With collision-limit rate theory on CCSD(T)//ωB97X-D3(BJ), we obtain for the gas-phase ligand-exchange reaction TiHBr3 + AlH3 → TiH2Br2 + AlH2Br (remark: not checked against measurements; no saddle was found, and the real rate may be far lower; the pair may be trapped as a complex) a log10 of an upper bound on the rate constant in cm³ molecule⁻¹ s⁻¹ (100 °C, high-pressure limit) of -14.5, a log10 of an upper bound on the rate constant in cm³ molecule⁻¹ s⁻¹ (200 °C, high-pressure limit) of -13.1, a log10 of an upper bound on the rate constant in cm³ molecule⁻¹ s⁻¹ (300 °C, high-pressure limit) of -12.1 and a log10 of an upper bound on the rate constant in cm³ molecule⁻¹ s⁻¹ (400 °C, high-pressure limit) of -11.5.